Computed values

| Crystal | Space group | System | Functional | Remark | Result |
|---|---|---|---|---|---|
| non-crystalline In–Ga–Zn oxide with [In]:[Ga]:[Zn] = 4:2:3 | - | In atom (bonded to 5 O at 2.04 to 2.40 Å), defect-free, quenched sample 4 | DFT (r2SCAN) | such values missed their lab check, which had only other elements; a learned potential made the glass | ¹¹⁵In quadrupolar coupling constant C_Q 266 MHz; asymmetry η$_{Q}$ of the quadrupole coupling tensor 0.56 |
| a 4-atom Cu cluster on bare θ-TaN(0001), ending in Ta | - | lowest flat-lying form | DFT (PBEsol) | - | shortest Cu-Cu internuclear distance in the cluster 2.55 Å; shortest distance to a surface Ta atom 2.47 Å; total Bader charge of the cluster -1.47 e; cluster net spin magnetic moment from Hirshfeld analysis 0.0 Bohr magnetons; adhesion energy relative to the free cluster frozen in its supported geometry (positive = bound) 11.04 eV |
| gas-phase electron-impact dissociative ionization HNC + e⁻ → C⁺ + NH + 2e⁻ | - | parent molecule: hydrogen isocyanide | PBE0-D3(BJ)//ωB97X-D3(BJ) | - | thermodynamic threshold (T = 0 K) 20.48 eV |
| InGaZnO$_{4}$ (amorphous, quench rate = 270 K/ps) | - | O atom (neighbours Zn at 1.91 Å (which has 3 O), In at 2.00 Å (4 O), In at 2.13 Å (5 O); 2.77 Å from the defect) at an O vacancy holding one H (charge +1; as H on metal; the missing O was bonded to 1 In, 1 Ga and 2 Zn; nearest metals Ga at 1.9 Å, Zn at 2.4 Å, Zn at 2.5 Å, In at 2.8 Å and Ga at 3.3 Å) | DFT (r2SCAN) | such values missed their lab check; a learned potential made the glass | C_Q (e²qQ/h) of ¹⁷O 5.32 MHz; asymmetry η$_{Q}$ of the quadrupole coupling tensor 0.74 |
| an O vacancy with added H near the interface of amorphous Al2O3 on amorphous In3GaZn2O8 | - | 0.6 Å into the amorphous In3GaZn2O8 from interface 2 | hybrid DFT (HSE06) | one site in one model; a lower structure may be missing; not checked against measurements | energy required to remove the H atom to a free atom, with the Fermi level at the CBM of amorphous In$_{3}$GaZn$_{2}$O$_{8}$ 2.71 eV |
| In$_{2}$Ni$_{3}$S$_{2}$ | R$\bar{3}$m | r2SCAN structure | r²SCAN + Boltzmann transport with a constant relaxation time | this method missed its lab check on Hall coefficients for a constant mean free path; so anisotropic that a polycrystal's value can lie far from the mean | weak-field ordinary Hall coefficient at 295 K with the magnetic field along the a axis -2.77 ×10⁻¹⁰ m³/C; weak-field ordinary Hall constant at 295 K for a c-axis field (positive if hole-like) 1.87 ×10⁻¹⁰ m³/C; ordinary ⟨R$_{H}$⟩ (295 K, B → 0, orientation average) -1.23 ×10⁻¹⁰ m³/C |
| the reaction CH2CHCHCH* → CH2CHCCH* + H* on Ru(10-15) | - | - | rev-vdW-DF2 | - | length of the breaking C-H bond in the transition state 1.56 Å; imaginary frequency of the transition state (magnitude, rigid slab) 836 cm^-1; net adsorbate charge at the transition state from Bader analysis -0.78 e; ZPE correction to E$_{a}$,fwd -0.10 eV |
| amorphous SiO$_{2}$ with 4.1 OH per 100 Å² of surface | - | (cyclopentadienyl)tris(dimethylamido)hafnium adsorbed on a full inhibitor layer of butanoic acid (bound by nPrCOOH + OH* → C4H7O2* + H2O; 3.4 per nm²), less one molecule per cell,, 1.45 nm² cell | transition-state theory on optB88-vdW//r²SCAN+rVV10 | not checked against measurements; one patch of a glass that a learned potential made; the slab has a lower form; with estimated vibrations | molecular desorption activation energy from the local Arrhenius slope at 250 °C 1.44 eV; common logarithm of k$_{des}$ in s⁻¹ for the molecularly adsorbed species leaving intact at 150 °C 2.0; common logarithm of k$_{des}$ in s⁻¹ for the molecularly adsorbed species leaving intact at 250 °C 5.3; common logarithm of k$_{des}$ in s⁻¹ for the molecularly adsorbed species leaving intact at 350 °C 7.5 |
| bare Pt(111) | - | one impact of a neutral 6.8 eV Xe atom, incident at 45° from the normal, on a line that passes 1.63 Å from Pt at the top and 1.95 Å from Pt at the top, slab at 0 K | r²SCAN molecular dynamics | one trajectory, not a mean | d$_{max}$(Xe) below the top atom of the target (negative above it) -1.75 Å; projectile–Pt d$_{min}$ over the whole run 2.30 Å; peak recoil kinetic energy of any single Pt atom in the slab 0.77 eV |
| bixbyite In2O3 | Ia-3 | K on In's site, S6-symmetric In site, charge -2, no free-carrier scattering, 1e20 defects/cm³ | r²SCAN + T-matrix and Boltzmann transport | this method missed its lab check on dopants that give free carriers; the defect's scattering is probably a little low; rough, as an atom is too loosely held to be harmonic | LTC at room temperature with the defect modelled solely by changes in interatomic force constants 10.9 W/m-K |
| surface reaction CH$_{2}$CHO_ads → CHCHO_ads + H_ads on single-crystal Mo(321) | - | - | harmonic transition-state theory on rev-vdW-DF2 | this method missed its lab check on barriers | log10 k$_{fwd}$ (s⁻¹) at 200 °C 9.0; log10 k$_{fwd}$ (s⁻¹) at 300 °C 9.7; log10 k$_{fwd}$ (s⁻¹) at 400 °C 10.3; log10(k$_{rev}$/s⁻¹) at 300 °C, per site at unit coverages 4.6 |
| gaseous SiMe2(CF3) | - | name: dimethyl(trifluoromethyl)silicon | r²SCAN-D4//ωB97X-D3(BJ) | not checked against measurements | vertical ionization potential 8.37 eV; adiabatic ionization potential 7.33 eV; vertical EA 0.83 eV; anion VDE 2.11 eV |
| clean Si0.75Ge0.25(001)-2×1 | - | band of the Si-Ge stretch of GeH3 bonded to Si (mixed with the motion of the slab's own bonds; one mode per cell) at the reacting site after the step GeH4(g) → GeH3* + H* (at the two atoms of one dimer (bare Si and bare Si)), 2.4 nm² cell | rev-vdW-DF2 | the product may have lower forms | mean bond distance of the stretching bonds 2.388 Å |
| bare (100) face of W | - | one impact of a neutral 25 eV He atom, incident along the normal, on a line that passes 0.77 Å from W at the top and 1.23 Å from W 1.5 Å below the top, slab at 0 K | r²SCAN molecular dynamics | one trajectory, not a mean | d$_{max}$(He) below the top atom of the target (negative above it) -0.10 Å; projectile–W d$_{min}$ over the whole run 1.01 Å; peak recoil kinetic energy of any single W atom in the slab 1.67 eV |
| polar orthorhombic Hf$_{0.5}$Zr$_{0.5}$O$_{2}$ with Ge substituting for 6.25% of the cations | - | stress-free, one quasi-random Hf15Zr15Ge2O64 cell | DFT (r2SCAN) | not checked against measurements | a 5.302 Å; cell parameter b 5.028 Å; c lattice parameter 5.065 Å |
| threefold-coordinated Si atom with one dangling bond and three Si neighbours, near the interface between Al$_{2}$O$_{3}$ and Si(001) | - | 0.9 Å into the Si from interface 1, the upper (001) face of Si against Al2O3, total charge 0, reaction: Si• + HF → Si-F + H | hybrid DFT (HSE06) | one path at one site in one model; the start was held apart, and is no minimum; the released atom ends up bonded, not free; the path dips below its start; not checked against measurements | reaction energy, ΔE 0.14 eV |
| SrPd3O4 | Pm-3n | r2SCAN structure | LAK + Boltzmann transport with a constant relaxation time | the same calculation in r2SCAN missed its lab check on Hall coefficients for a constant mean free path; it has a gap, or nearly one, in some functional, so may be no metal | ordinary R$_{H}$ at 295 K (low-field limit, negative if electron-like) 35.2 ×10⁻¹⁰ m³/C |
| GaEt3 adsorbed on fluorinated monoclinic HfO2(-111), with 18.3 F per nm² | - | coverage 0.76 per nm², intact | rev-vdW-DF2//r²SCAN+rVV10 | not checked against measurements; the surface is metastable, as it has a lower form | E$_{ad}$ (negative values indicate attraction to the surface) -0.59 eV |
| gaseous TaEtCl3 | - | name: trichloro(ethyl)tantalum | ωB97M-V//ωB97X-D3(BJ) | not checked against measurements | vertical ionization potential 7.23 eV; IP_ad (cation rearranges during geometry optimization) 6.74 eV; vertical EA 1.13 eV |
| pseudomorphic V/Fe(110) | - | - | DFT (PBEsol) | the same calculation in r2SCAN+rVV10 missed its lab check on wetting | formation energy per atom of monolayer 1 relative to the unstrained bulk metal (negative = wetting) -0.03 eV; layer-resolved formation energy per atom, ML 2, relative to unstrained bulk metal -0.12 eV; layer-resolved formation energy per atom, ML 3, relative to unstrained bulk metal 0.05 eV; γ(1 ML/substrate) − γ(bare substrate), with μ$_{metal}$ = E$_{bulk}$ -0.10 J m-2; E$_{buried}$ − E$_{overlayer}$ per film atom, for the first monolayer under the top substrate layer -0.24 eV |
| bond scission in a free TaCl$_{4}$(OSiH$_{3}$) molecule to form TaCl$_{4}$ and SiH$_{3}$O | - | - | ωB97M-V//ωB97X-D3(BJ) | not checked against measurements | BDE at 0 K 4.62 eV |
| bare (0001) surface of α-Al$_{2}$O$_{3}$ | - | ordered monolayer of the thiol C12H23F3S (R-SH → RS* + H*, R = 12,12,12-trifluorododecyl, H* on a surface anion) | BEEF-vdW on rev-vdW-DF2 geometries | not checked against measurements; a small difference, which magnifies errors; at one density or more, includes a rearrangement of the surface; at one density or more, a surface atom has sunk, which raises the work function, and another form may be as low | ΔE per added molecule (3.41 → 3.83 molecules/nm², ΔE < 0 favorable) 0.0 eV |
| isolated slab with 7 metal-atom layers built from bulk antipolar Pbca Hf$_{0.5}$Zr$_{0.5}$O$_{2}$ in the (100) orientation | - | indexed on a 10.0 × 5.2 × 5.1 Å cell, Hf and Zr in alternate planes, bare | r²SCAN+rVV10 | this method missed its lab check | (d_1,2 − d$_{bulk}$)/d$_{bulk}$ for cation planes numbered from the face with higher E$_{vac}$ -3.2 %; (d_2,3 − d$_{bulk}$)/d$_{bulk}$ for cation planes numbered from the face with higher E$_{vac}$ 9.2 %; (d_3,4 − d$_{bulk}$)/d$_{bulk}$ for cation planes numbered from the face with higher E$_{vac}$ -0.3 %; (d_4,5 − d$_{bulk}$)/d$_{bulk}$ for cation planes numbered from the face with higher E$_{vac}$ 0.2 %; (d_5,6 − d$_{bulk}$)/d$_{bulk}$ for cation planes numbered from the face with higher E$_{vac}$ 0.2 %; (d_6,7 − d$_{bulk}$)/d$_{bulk}$ for cation planes numbered from the face with higher E$_{vac}$ -2.1 % |
| Cl-terminated Si(100)-(2×1) (one Cl per dimer atom) | - | etch step Cl2(g) → Cl (on a further Si) + Cl (on a further Si), with the surface's Si-Si parted (the first reaction of Cl2 near the C-Si back bond of (*Si)2CCl2; once the site has reacted with 1 Cl2; C in place of the reacting Si atom), 1.18 nm² cell | RPBE//r²SCAN+rVV10 | r2SCAN+rVV10 missed its lab check on barriers; another bond may react more easily; includes the strain of a crowded layer | E$_{a}$ (from the adsorbed state) 1.18 eV; ΔE$_{TS}$ vs. isolated reactants 1.30 eV; reverse activation barrier 1.28 eV; largest energy rise from any state to a later one on the reaction profile (overall barrier) 1.30 eV |
| gaseous WF3Cl2 | - | name: dichlorotrifluorotungsten | binary-encounter-Bethe (BEB) theory on Hartree-Fock orbitals with an ωB97M-V threshold | not checked against measurements; Hartree-Fock's electronic state may differ from DFT's | maximum total electron-impact ionization cross section 11.7 Å²; electron energy at the peak of the ionisation cross section 93 eV |
| HF attack on the germanium model cluster Ge(OH)$_{3}$-GeH$_{3}$ with Ge–Ge bond rupture in aqueous solution | - | 3 further explicit waters, etchant at 1 mol/L, associative path | r²SCAN-D4/SMD//B3LYP-D4 | this method missed its lab check; the change with temperature is unreliable; ωB97M-V's barriers for Ge and SiGe are far above those from measured etch rates | log10 of the Eyring rate constant per bond (s⁻¹) at 80 °C and 1 M etchant -10.2 |
| TaHCp adsorbed on Si-terminated TaSi2(10-12) | - | - | RPBE//rev-vdW-DF2 | the same calculation in rev-vdW-DF2 missed its lab check | formation energy E$_{f}$ with respect to solid tantalum and gaseous CH$_{4}$ and H$_{2}$ 4.44 eV |
| polar orthorhombic (Pca21) Hf0.5Zr0.5O2 with Be on 3.12% of the cation sites and compensating vacancies on 1.56% of the O sites | - | stress-free, one quasi-random Zr16Hf15BeO63 cell | r²SCAN+rVV10 | - | volume per cation site 33.56 Å3; mean polar displacement of the anions from their fluorite sites 0.235 Å |
| gas-phase ligand-exchange reaction Al(CH$_{3}$)$_{3}$ + BH$_{3}$ → AlH(CH$_{3}$)$_{2}$ + BH$_{2}$CH$_{3}$ | - | - | ωB97X-D3(BJ) | - | Al–C bond distance (reacting bond, first reactant) 1.96 Å; Mayer bond order in reactant 1 of the Al–C bond involved in the reaction 1.05; first reactant's Hirshfeld charge on aluminum 0.59 e; d(B–H) of the reacting bond in the second reactant 1.20 Å; second-reactant Mayer bond order for the B–H bond that undergoes reaction 0.98; Hirshfeld charge of the boron atom in the second reactant 0.18 e |
| ZB AsGa | - | - | DFT (r2SCAN) | - | direction-independent on-site spring constant k of gallium 9.6 eV/Å² |
| interstitial molecular N$_{2}$ in amorphous indium zinc oxide (In:Zn = 1:5) | - | at a site beside a void where it rests at charge 0 as an N2 molecule, with N bonded to Zn at 2.48 Å, and N bonded to no metal, Fermi level at the conduction band minimum, against N2 gas | hybrid DFT (HSE06) | a learned potential made the glass; not checked against measurements; without dispersion; one site in one model | ΔE$_{f}$ (charge 0) 2.29 eV |
| wurtzite OZn | - | Fe substituting for Zn, charge +1, spin 5/2, about C3v symmetry, nucleus: O with 1 Fe at 1.90 Å and 3 Zn at 2.03 Å, 1.9 Å from the atom with the most spin, mean of 4 alike | PBEsol on HSE06 geometries | - | ¹⁷O Fermi contact term -10.1 MHz; electron–nuclear dipolar coupling constant T for ¹⁷O (A∥ = A$_{iso}$ + 2T) -1.93 MHz; ¹⁷O NQCC -0.08 MHz; spin-up minus spin-down electron count in the atom's Voronoi cell 0.210 electrons |